We ran transition-state theory on HSE06-D3(BJ)//r²SCAN+rVV10 on the reaction O-H* + HfCp(OMe)3 → O-Hf(OMe)3* + CpH (HfCp(OMe)3 = (cyclopentadienyl)trimethoxohafnium) at a full inhibitor layer of (dimethylamino)trimethylsilane (bound by SiMe3(NMe2) + H* → SiC3H9* + C2H7N; 2.5 per nm²) on amorphous HfO2 with 6.7 OH/nm² (surface cell area 1.19 nm², p = 10 Pa) (remark: not checked against measurements; one patch of a glass that a learned potential made; with estimated vibrations) and found that its log10 of the first-order rate constant for reaction of the adsorbed species, in s⁻¹, at 250 °C is -14.1.